Simulation summary

Crystal; Space group; System; Theory; Remark; Result
CdZn3O4; R3m; -0.75% biaxial strain in the (0001) plane; PBEsol; -; "unit-cell parameter a 3.261 Å; c-axis length 33.15 Å; density 6.080 g/cm^3; average distance from each atom to its closest neighbor 1.982 Å; shortest O nearest-neighbour distance 1.935 Å; maximum first-shell O–neighbour separation r_max 2.191 Å"
alpha-cuprous aluminum chloride; -; +0.5% uniaxial strain along [001]; PBE+D3(BJ); -; "strain energy E_s 0.020 meV atom⁻¹; axial stress under uniaxial loading (tensile positive) 0.078 GPa"
Ba3ZrTi2O9; Pmm2; at 16 GPa; PBE; doubtful; reciprocal of the direction-averaged inverse hole effective mass 1.188 mₑ
Hf1 O6 Si2; C222; -; PBE; -; "unit-cell parameter a 5.211 Å; lattice parameter b 9.892 Å; c-axis length 6.016 Å; density 3.541 g/cm^3; average distance from each atom to its closest neighbor 1.664 Å; shortest Si nearest-neighbour distance 1.627 Å"